Calculated properties

| formula | space group | functional | volume [Å^3/atom] |
|---|---|---|---|
| CaSc2NbO6 | R32 | SevenNet-l3i5 (machine-learned potential) | 12.8 |